First-principles data

Calculations on La3Cu2CoO9 (P-3m1) with r²SCAN+U yield a nearest neighbours (Co–O) of 1.89 Å, a nearest neighbours (Cu–O) of 1.92 Å and a nearest neighbours (La–O) of 2.71 Å.
With r²SCAN+rVV10, we obtain for RbYS2 (R-3m) an elastic constant (C11) of 94.5 GPa, an elastic constant (C12) of 25.9 GPa, an elastic constant (C13) of 27.8 GPa, an elastic constant (C33) of 86.3 GPa, an elastic constant (C44) of 30.4 GPa and an elastic constant (C14) of 11.3 GPa.
Calculations on MgNi9In2 (R-3m) with r²SCAN yield a field gradient Vzz (Mg) of 1.58 ×10²¹ V/m², a field gradient's asymmetry (Mg) of 0.00, a quadrupole coupling size (Mg) of 7.58 MHz, a highest NQR line (Mg) of 2.27 MHz, a field gradient Vzz (In) of 4.56 ×10²¹ V/m² and a field gradient's asymmetry (In) of 0.00.
With HSE06, we obtain for RbCaCeCl6 (P-31c) a theoretical least direct gap of 4.85 eV.
With r²SCAN+U, we obtain for Ni4CoO8 (C2/m) a shear modulus of 72.4 GPa, a Young's modulus of 184 GPa, a Poisson ratio of 0.27, a density of 5.40 g/cm³, a hydrostatic bulk modulus of 122 GPa and a universal anisotropy index of 1.2.
Calculations on Sr4AuIn3 (P4/mmm) with r²SCAN yield a mean Bader basin volume (Sr) of 21.3 Å³, a mean Bader basin volume (Au) of 39.0 Å³ and a mean Bader basin volume (In) of 43.6 Å³.
Calculations on V12Al3Ge (Pmmm) with r²SCAN yield an electrons per atom (filled shells, V 3d) of 4.0, a band centre from the Fermi level (filled shells, V 3d) of -1.49 eV, an electrons per atom (filled shells, Al 3p) of 2.6, a band centre from the Fermi level (filled shells, Al 3p) of -2.65 eV, an electrons per atom (filled shells, Ge 4s) of 1.4 and a band centre from the Fermi level (filled shells, Ge 4s) of -9.63 eV.
With r²SCAN, we obtain for Ni3Au2Zn4 (C2/m) (remark: metallic, and in good metals electrons carry most of the heat) a bulk over shear modulus of 3.43, a longitudinal sound speed of 4.36 km/s, a transverse sound speed of 2.00 km/s, a mean sound speed of 2.25 km/s, a Debye temperature of 283 K and a minimum lattice thermal conductivity of 0.83 W/(m K).
Calculations on C11H10ClNO2S (P-1) with r²SCAN with spin–orbit coupling yield a valence spin splitting of 0.00 meV, a valence spin splitting coefficient α of 0.00 eV Å, a conduction spin splitting of 0.00 meV and a conduction spin splitting coefficient α of 0.00 eV Å.
With r²SCAN, we obtain for BaNi2As4 (Immm) a permittivity at 633 nm (ε1) of -0.68 and a permittivity at 633 nm (ε2) of 18.
Calculations on double perovskite Cs2NaErCl6 with r²SCAN+rVV10 yield a mean Bader charge (Cs) of 0.88 e, a mean Bader charge (Na) of 0.88 e, a mean Bader charge (Er) of 2.12 e and a mean Bader charge (Cl) of -0.79 e.
Calculations on BiCdF6 (P-31c) with HSE06 yield a theoretical least direct gap of 1.05 eV and a theoretical band gap with spin-orbit coupling of 0.93 eV.